Relaxed structures from a DFT study of the gas-phase reaction RuCp2 + Si(OH)(OSiH3)3 → RuCp(OH) + Si(OSiH3)3(cyclo[CHCHCHCHCH]); second reactant: a molecular model of a lone silanol, surface modeled: silica

They can include metastable forms and fragments. Learned potentials proposed many of the starting structures.

A free molecule (5 C, 6 H, 1 O and 1 Ru atoms, singlet), relaxed in ωB97X-D3(BJ):
13
pbc="F F F"
Ru 0.326 0.579 0.81
C -0.753 -1.013 0.009
H -1.477 -1.61 0.563
C -1.025 0.191 -0.728
H -1.994 0.677 -0.836
C 0.212 0.633 -1.314
H 0.348 1.531 -1.916
C 1.234 -0.294 -0.956
H 2.289 -0.215 -1.217
C 0.651 -1.298 -0.128
H 1.18 -2.133 0.331
O -0.1 1.427 2.422
H -0.892 1.526 2.958

The reactants' complex (10 C, 20 H, 4 O, 1 Ru and 4 Si atoms, singlet), relaxed in ωB97X-D3(BJ):
39
pbc="F F F"
Ru -1.513 -1.478 0.201
C -2.292 0.556 0.239
H -2.046 1.324 0.972
C -1.619 0.335 -1.008
H -0.783 0.914 -1.396
C -2.282 -0.734 -1.687
H -2.015 -1.131 -2.665
C -3.368 -1.173 -0.864
H -4.07 -1.971 -1.102
C -3.374 -0.376 0.326
H -4.082 -0.46 1.15
C -1.356 -2.83 1.887
H -2.089 -2.896 2.689
C -0.204 -1.982 1.868
H 0.108 -1.304 2.662
C 0.495 -2.212 0.638
H 1.427 -1.738 0.335
C -0.226 -3.2 -0.103
H 0.052 -3.597 -1.078
C -1.369 -3.583 0.669
H -2.118 -4.32 0.382
O 0.88 1.012 1.146
H 0.171 0.369 0.971
Si 1.826 1.451 -0.104
O 2.234 0.186 -1.03
Si 1.944 -0.474 -2.502
H 1.809 -1.942 -2.336
H 3.086 -0.187 -3.405
H 0.701 0.072 -3.1
O 3.147 2.124 0.545
Si 3.686 2.343 2.084
H 3.815 1.038 2.781
H 2.752 3.216 2.838
H 5.015 2.995 2.001
O 1.083 2.532 -1.072
Si 0.317 3.96 -0.791
H 0.955 4.669 0.348
H 0.412 4.787 -2.017
H -1.111 3.707 -0.473

An intermediate (10 C, 20 H, 4 O, 1 Ru and 4 Si atoms, singlet), relaxed in ωB97X-D3(BJ):
39
pbc="F F F"
Ru 1.759 -0.556 -0.328
C 1.461 -0.175 -2.428
H 1.929 -0.837 -3.156
C 0.173 -0.307 -1.873
H -0.523 -1.1 -2.15
C -0.254 1.005 -1.234
H -0.764 1.665 -1.959
C 1.142 1.511 -0.908
H 1.341 2.389 -0.291
C 2.077 0.976 -1.816
H 3.091 1.331 -1.999
C 2.335 -1.974 1.241
H 1.64 -2.219 2.043
C 3.252 -0.868 1.242
H 3.455 -0.194 2.072
C 3.888 -0.86 -0.038
H 4.652 -0.156 -0.365
C 3.354 -1.941 -0.812
H 3.653 -2.207 -1.825
C 2.395 -2.644 -0.007
H 1.814 -3.517 -0.298
O 0.109 -0.274 0.93
H 0.385 0.211 1.715
Si -1.386 0.726 0.258
O -1.172 1.667 1.624
Si -2.098 2.963 2.041
H -3.53 2.619 2.228
H -1.967 4.082 1.073
H -1.568 3.432 3.352
O -2.247 -0.701 0.319
Si -1.856 -2.153 0.963
H -3.072 -3.003 0.854
H -1.483 -2.086 2.401
H -0.769 -2.842 0.214
O -2.71 1.645 -0.32
Si -4.247 1.186 -0.609
H -4.916 0.603 0.585
H -5.012 2.399 -1.015
H -4.331 0.202 -1.725
